According to PBE, a nanosheet of GeBiSbTe4 (biaxially strained in plane by +2%) has a ⟨d_NN⟩ of 3.030 Å, a separation of the outermost nuclei along the surface normal of 11.04 Å, a shortest Bi–neighbor distance in the first coordination shell of 3.078 Å and a largest Bi–ligand distance in the first coordination shell of 3.287 Å.